Simulation summary

Q: What does harmonic transition-state theory on optB88-vdW//rev-vdW-DF2 give for the H2O* + Cl* -> HCl* + OH* step on the Si-terminated NiSi2(111) slab (remark: the same calculation in rev-vdW-DF2 missed its lab check on barriers)?
A: The log10(k_rev/s⁻¹) at 300 °C, per site at unit coverages is 11.2.